[r2SCAN+D3(BJ)] NbAgS3 [P2_1/m]: mean distance d_avg of the 2 nearest atoms from the Ag site = 2.472 Å